Calculated properties

| crystal | space group | system | method | remark | result |
|---|---|---|---|---|---|
| NiCp2 adsorbed on Si(100)-(2×1), with one H on each dimer atom | - | intact molecule, surface coverage 0.85 nm^-2 | r²SCAN+rVV10 | at best metastable, as a reacted form is lower in r2SCAN+rVV10 | substrate deformation energy E_def,sub 0.00 eV; distortion energy of the adsorbate, E_dist,ads 0.00 eV; interaction energy of the deformed adsorbate and surface -0.48 eV; nonlocal correlation contribution to the adsorption energy (dispersion) -0.39 eV |
| a single F adatom on Mo(110) | - | - | r²SCAN+rVV10 | - | nearest-neighbour distance to Mo at the saddle point for the most facile hop 2.11 Å; height above the topmost atom of the clean surface at the saddle point of the lowest-barrier hop 1.65 Å; Bader charge at the saddle point for the most favorable hop -0.74 e; absolute value of the Hirshfeld-projected spin moment on the adatom, easiest-hop TS 0.00 μB |
| amorphous SiO₂ with 4.1 OH/nm² | - | reaction Ru(chd)(CO)3 → Ru(chd)(CO)2* + CO (Ru(chd)(CO)3 = tricarbonyl(1,3-cyclohexadiene)ruthenium) at a full inhibitor layer of (dimethylamino)trimethylsilane (bound by SiMe3(NMe2) + H* → SiC3H9* + C2H7N; 2.8 per nm²), lateral cell area: 1.45 nm² | optB88-vdW//r²SCAN+rVV10 | not checked against measurements; a product has no bond to the surface, and might desorb; one patch of a glass that a learned potential made; the slab has a lower form | ΔE, separated reactants → separated products 1.23 eV |
| a-InGaZnO₄ cooled at a rate of 3 × 10¹² K/s | - | O atom (neighbours Ga at 1.88 Å (which has 4 O), Zn at 1.93 Å (4 O), Zn at 2.08 Å (4 O), Zn at 2.11 Å (4 O); 2.5 Å from the defect) at an O vacancy (charge +2; the missing O was bonded to 1 In, 1 Ga and 2 Zn; nearest metals Zn at 2.1 Å, In at 2.2 Å, Zn at 2.3 Å, Ga at 2.6 Å and Ga at 3.6 Å) | DFT (r2SCAN) | such values missed their lab check; a learned potential made the glass; includes a lasting rearrangement of the glass; the sign means little, as η is near 1 | ¹⁷O NMR quadrupolar coupling parameter C_Q -3.11 MHz; quadrupolar asymmetry 0.90 |
| amorphous Al2O3 with 7.2 OH per nm² | - | reaction [C5H7O2]* + Mo(MeCp)(CO)2(NO) → [C5H7O2]Mo(MeCp)(CO)(NO)* + CO (Mo(MeCp)(CO)2(NO) = dicarbonyl(methylcyclopentadienyl)(nitrosyl)molybdenum) at a full inhibitor layer of acetylacetone (enol) (bound by Hacac + OH* → C5H7O2* + H2O; 3.6 per nm²), less one molecule per cell,, 1.11 nm² cell | r²SCAN+rVV10 | not checked against measurements; an unconfirmed saddle; one patch of a glass that a learned potential made; the slab has a lower form | TS energy relative to separated reactants 1.85 eV; activation barrier from the adsorbed state 2.52 eV |
| Ru(dmpd)2/purge/H₂O/purge cycle for thermal ALD of Ru on Ru(0001) | - | doses: 10 Pa for 2 s then 100 Pa for 10 s, with 5 s purges, dmpd: 2,4-dimethylpentadienyl | a mean-field microkinetic model on r²SCAN+rVV10//rev-vdW-DF2 (worse than guessing on published processes) | this model missed its lab check; the model has no sink for the precursor's carbon, so any that stays limits growth | lower bound of the atomic layer deposition temperature window, scanned over 50–400 °C 325 °C |
| Sb_4/m-HfO₂(1̄11) (clean surface) | - | lowest-energy isomer identified, without surface reaction | r²SCAN+rVV10 | this method missed its lab check | cluster binding energy per atom vs. separated adatoms on the surface (positive = bound) 1.29 eV; single-atom removal energy, referenced to an isolated adatom on the surface 1.54 eV; per-atom atomisation energy of the adsorbed cluster into gas-phase atoms, leaving the clean slab 2.51 eV; reaction energy for dissociation into adsorbed fragments of 2 and 2 atoms 1.48 eV |
| clean (111) surface of copper | - | reaction RuCp2 → C10H9Ru* + H* (by C-H scission; RuCp2 = bis(cyclopentadienyl)ruthenium) at a full inhibitor layer of pyridine (bound by pyridine → C5H4N* + ½ H2; 4.7 per nm²), surface cell area 1.48 nm², p = 10 Pa | transition-state theory on optB88-vdW//r²SCAN+rVV10 | not checked against measurements; from a constrained structure, not a true saddle; the inhibitors move aside, over an unknown barrier; with estimated vibrations | Arrhenius activation energy for reaction from the adsorbed state (250 °C) 4.57 eV; log10[k(250 °C)/s⁻¹] for the adsorbed precursor state reacting -31.3; log10 of the reaction probability per surface collision at 250 °C -41.8 |
| 2H-MoS₂:As (P63/mmc, 6.25% S-site substitution, [As] = 2.3×10²¹ cm⁻³) | - | bulk layered material, ordered neutral dopants, lattice constants fixed at pristine r2SCAN+rVV10 values, SOC neglected | TASK on r²SCAN+rVV10 geometries | not checked against measurements | energy of the VBM above the Fermi level for the undoped host at the same hole concentration, assuming rigid bands 0.741 eV; DOS at the Fermi level in the rigid-band approximation (undoped host, same hole density) 8.1e+21 per eV per cm³ |
| surface reaction Rh(CH₂CHCH₂)₃* + H* ⟶ Rh(CH₂CHCH₂)₂* + CH₃CHCH₂* on the Rh(211) slab | - | - | harmonic transition-state theory on r²SCAN+rVV10//rev-vdW-DF2 | the same calculation in rev-vdW-DF2 missed its lab check on barriers; the saddle is only one stage's, and another may be higher; DFT didn't follow the whole path; the slab's lower magnetic state isn't used | log10 of the forward rate coefficient in s⁻¹ per surface site at 200 °C, for unit coverages of the reactants 0.0; log10 of the forward rate coefficient in s⁻¹ per surface site at 300 °C, for unit coverages of the reactants 2.2; log10 of the forward rate coefficient in s⁻¹ per surface site at 400 °C, for unit coverages of the reactants 3.7; log10 kb (s⁻¹ per site, unit coverages) at 300 °C -4.4 |
| unsaturated bond on Si coordinated by two Si atoms and one O atom close to where the HfO₂/SiO₂ film meets the Si(001) surface (model 2) | - | 0.5 Å into the Si from interface 1, the upper (001) face of Si against SiO2, total charge +1, reaction: Si-H + H on an anion → bare Si + H2 | HISS + transition-state theory with a kT/h prefactor | one path at one site in one model; the reactants have a lower arrangement; the same calculation in HSE06 missed its lab check | log10(kf/s⁻¹) with zero-point energy correction at 125 °C 2.8; log10(kf/s⁻¹) with zero-point energy correction at 400 °C 7.1 |
| SiH3(NMe2) adsorbed on bare anatase TiO2(101) | - | intact molecule, surface coverage 0.86 nm^-2 | RPBE-D3//r²SCAN+rVV10 | not checked against measurements | adsorption energy, defined as E(adsorbate/surface) − E(surface) − E(free adsorbate) -1.06 eV |
| a-In–Ga–Zn–O with cation ratio In:Ga:Zn = 2:2:1 | - | O atom (bonded to 2 In and 1 Ga; 2.94 Å from the defect) at interstitial H (charge -1; as H on metal; nearest metals Ga at 1.5 Å, Ga at 2.5 Å, In at 2.6 Å, In at 3.0 Å and In at 3.1 Å) | HSE06 on r²SCAN geometries | such values missed their lab check; a learned potential made the glass; usually not the lowest form at this charge; includes a lasting rearrangement of the glass | ¹⁷O NMR quadrupolar coupling parameter C_Q 4.95 MHz |
| gas-phase dissociative ionization e⁻ + AsH2(SMe) → AsH2⁺ + SMe + 2 e⁻ | - | - | CCSD(T)//ωB97X-D3(BJ) | not checked against measurements | 0 K thermochemical threshold energy 11.76 eV |
| beta-gallium oxide | C2/m | Pd at the Ga position (Pd_Ga), lowest-energy configuration for each charge state | DFT (r2SCAN) | not checked against measurements | E(+/0) - E_VBM 1.76 eV; pressure derivative of the (+1/0) level position above the valence-band maximum 19 meV/GPa; pressure coefficient of the depth of the (+1/0) charge transition level below the conduction band edge 26 meV/GPa |
| an isolated pair of neutral Nb and Os atoms | - | lowest electronic state found, relative to the separate atoms | scalar-relativistic r²SCAN | not checked against measurements | two-body interaction energy at 0.8 Å separation 635.7 eV; two-body interaction energy at 0.9 Å separation 375.4 eV; two-body interaction energy at 1 Å separation 222.6 eV |
| CHCHCHCHC(CH)O adsorbed on Ir(211) | - | - | RPBE//rev-vdW-DF2 | the same calculation in rev-vdW-DF2 missed its lab check | energy of formation from CH₄(g), H₂O(g) and H₂(g) 7.36 eV |
| reaction of SiH₃-NHSiH₃ (H-rich nitride or polysilazane model cluster) with liquid water to break the Si–N bond with the aid of H₃PO₄ | - | associative attack at 1 molar etchant, with 3 more water molecules included explicitly | r²SCAN-D4/SMD//B3LYP-D4 | this method missed its lab check; the change with temperature is unreliable; ωB97M-V's Si-N barriers are far below those from measured etch rates | lg(k/s⁻¹) per bond from Eyring theory at 80 °C and c(etchant) = 1 mol/L 3.8; lg(k/s⁻¹) per bond from Eyring theory at 160 °C and c(etchant) = 1 mol/L 3.8 |